Simulation summary

CdSnSiGeO7 (P1), +2.4% uniaxial strain along [010], other dimensions held by mBJ → conduction-band effective mass 0.40 m_e
α-Si3N4 (P31c), uniaxial strain ε = -2% along [1-100] by DFT-PBEsol → a 7.667 angstrom, unit-cell parameter c 5.657 angstrom, crystal density 3.194 g/cm^3, mean nearest-neighbour distance 1.726 angstrom, shortest Si–neighbor distance in the first coordination shell 1.718 angstrom, first-shell Si bond distance (max.) 1.751 angstrom [measured: unstrained Si3N4 (α, P31c): a = 7.748 Å (X-ray diffraction), density = 3.19 g/cm³ (powder, X-ray density, X-ray diffraction)]
Hf5C4N (R-3m) by DFT (r2SCAN) → V/N 12.3 A^3/atom
EuAl2Si2 (P-3m1), uniaxial strain ε = +0.5% along [0001] by PET-OMat-S (machine-learned potential) → energy relative to the unstrained structure 0.129 meV atom⁻¹, uniaxial stress (tension positive) 0.382 GPa
ordered W0.5Mo0.5Se2 (P-3m1), pressurized to 6 GPa by DFT-PBEsol → hole effective mass mh* harmonically averaged over directions 0.791 m_e
ordered Si1.5Ge0.5C (I-4m2) by revPBE (remark: doubtful: it includes the strain energy of another functional's geometry) → ΔEf 0.19 eV/atom
Ni2CuSn (P-6m2) by PET-OMat-S (machine-learned potential) → elastic tensor component C11 122.9 GPa, elastic tensor component C12 125.6 GPa, elastic tensor component C13 100.4 GPa, elastic tensor component C33 185.7 GPa, elastic tensor component C44 53.21 GPa
Ta (Fm-3m) by TPSS (remark: doubtful: it includes the strain energy of another functional's geometry) → energy relative to bcc 248.1 meV atom⁻¹
PbMgS2 (R-3m) by DFT (r2SCAN) (remark: doubtful: it includes the strain energy of another functional's geometry) → ΔEf -1.12 eV/atom
VMo2N3 (P63/mmc) by SevenNet-0 (machine-learned potential) → V/N 9.8 A^3/atom
VCo2Au (P6_3mc) by DFT-PBE → net spin moment 0.96 μB/atom
EuNi2Ga (Pnma) by PBE+U → ΔEf -0.28 eV/atom
PbHfO3 (P4mm) by DFT-PBE → ΔE relative to Pm-3m -25.17 meV atom⁻¹
BeGa2O4 (P21/m), +3.6% biaxial strain in the (001) plane, other dimensions held by DFT-PBE → lowest zone-center optical phonon frequency (negative if imaginary) 83.09 cm⁻¹
Hf6S10TeSe, sheet, +2% biaxial strain in its plane by hybrid DFT (HSE06) → calculated bandgap 1.65 eV
Hg2PBr (R3m) by SevenNet-l3i5 (machine-learned potential) → V/N 32.4 A^3/atom
cubic LaAlO3, uniaxial strain ε = -4.5% along [111] by hybrid DFT (HSE06) → calculated direct gap Eg,dir 4.745 eV [measured: unstrained LaAlO3 (perovskite, R-3c): band gap = 5.6 eV]
ordered Ga0.5Al0.5P (Pmc2_1), uniaxial strain ε = -1.2% along [001] by SevenNet-l3i5 (machine-learned potential) → V/N 20.7 A^3/atom
Ti3NiSi4 (Pm) by PET-OMat-S (machine-learned potential) → ΔEf -0.54 eV/atom
Ga5AlN6 (Cm), +2.4% biaxial (010) strain at constant perpendicular cell length by DFT-PBEsol → mean nearest-neighbour distance 1.955 angstrom, shortest Al–neighbor distance in the first coordination shell 1.926 angstrom, first-shell Al bond distance (max.) 1.934 angstrom
Ga2Al3Sb2As3 (Cm) by MACE-MPA-0+D3(BJ) (machine-learned potential) (remark: without LO-TO splitting) → highest Γ-point phonon frequency 344 cm⁻¹
Cr2In (I4/mmm) by SevenNet-l3i5 (machine-learned potential) → V/N 14.5 A^3/atom
HfZr4C2P3 (R-3m) by SevenNet-0 (machine-learned potential) → V/N 16.2 A^3/atom
Pt2In3Al (Cmmm) by PET-OMat-S (machine-learned potential) → V/N 21.3 A^3/atom
CSi3 (P3m1), uniaxial strain ε = -2.4% along [0001] by GFN1-xTB (tight binding) → density of electronic states g(E) within roughly 0.2 eV on either side of the Fermi level 0.031 states/eV per atom, energy relative to the unstrained structure 7.304 meV atom⁻¹, uniaxial stress (tension positive) -6.002 GPa
HfZrO4 (Pc) by DFT (r2SCAN) → V/N 11.2 A^3/atom
ordered In0.25Ga0.75Te (P3m1), uniaxial strain ε = +1% along [1-100] by PBE+D3(BJ) → a 4.162 angstrom, unit-cell parameter c 33.41 angstrom, crystal density 5.562 g/cm^3, mean nearest-neighbour distance 2.629 angstrom, shortest In–neighbor distance in the first coordination shell 2.609 angstrom, first-shell In bond distance (max.) 2.819 angstrom
ordered Hg0.25Cd0.75S0.5Se0.5 (Pmm2) by PET-MAD-S 1.6+D3(BJ) (machine-learned potential) → bulk modulus B 56 GPa
WCo2Cu (P3m1) by DFT-PBEsol → ΔEf 0.29 eV/atom
HfSn3O8 (P-42m) by DFT (r2SCAN) → a 5.037 angstrom, unit-cell parameter c 5.356 angstrom, crystal density 8.098 g/cm^3, mean nearest-neighbour distance 2.017 angstrom
TiNiCu2Al8 (P422) by DFT-PBE (remark: doubtful: it includes the strain energy of another functional's geometry) → ΔEf -0.16 eV/atom
Ta3WS8 (Cmmm) by DFT-PBEsol → calculated bandgap 0.00 eV